Simulation summary

Formula; Space group; System; Functional; Remark; Ionization potential (IP) [eV]
Co2SeO3F2; Pnma, No. 62; (001) facet, terminated by Se over 2 O (out of O2F2), 2 F (out of O2F2), O and 4 Co, from the bulk band edges; HSE06; -; 7.26
UTe4Br5; P-1, No. 2; (001) facet, terminated by Br over Te, from the bulk band edges; r²SCAN+rVV10; -; 5.70
ScTiO3; R-3; (0001) surface, ending in Sc over 3 O, from the bulk band edges; HSE06; -; 6.26
LaErS3; P21/m; (10-3) surface, ending in S over Er, ErS, LaS and S, from the bulk band edges; r²SCAN; 4f levels left out; 5.54
AlMnLa3S7; P63, No. 173; (10-10) facet, terminated by S over S and La, from the bulk band edges; r²SCAN; -; 5.66
Zn3CdS4; P-43m, No. 215; (110) facet, terminated by CdZnS2 over S, from the bulk band edges; r²SCAN; -; 6.21
Th2N2Te; I4/mmm; (103) surface, ending in N over Th2Te, from the bulk band edges; r²SCAN; -; 4.35
MnSmCsSe3; Cmcm, No. 63; (021) facet, terminated by a half layer of Sm over Se, from the bulk band edges; r²SCAN+rVV10; 4f levels left out; 4.10
NaNpO5C; Pmn21, No. 31; (010) facet, terminated by NaO2 over O, from the bulk band edges; r²SCAN; -; 4.11
Mg2VN3; C2/c; (20-1) surface, ending in Mg2VN3 over Mg2VN3, from the bulk band edges; r²SCAN; -; 4.49
CuRb2Br3; Pnma, No. 62; (013) facet, terminated by Cu over Rb, from the bulk band edges; HSE06; -; 5.12
yttrium borate (YBO3); Cmcm, No. 63; (100) facet, terminated by YBO3 over O, from the bulk band edges; r²SCAN; -; 6.47
2H-silver indium oxide; -; (11-20) facet, terminated by AgInO2 over AgInO2, from the bulk band edges; r²SCAN; -; 5.21
cesium bismuth bromide (Cs3Bi2Br9); P-3m1, No. 164; (10-11) facet, terminated by a half layer of Br over CsBr, from the bulk band edges; HSE06; -; 6.56
CdI2-type titanium dichloride; P-3m1, No. 164; (11-21) facet, terminated by a half layer of Cl over a half layer of Ti, a half layer of Cl and Cl, from the bulk band edges; r²SCAN+U+rVV10; -; 4.95
Zn2SiO5; Imm2; (100) surface, ending in 2 Zn over 2 O, from the bulk band edges; HSE06; -; 7.84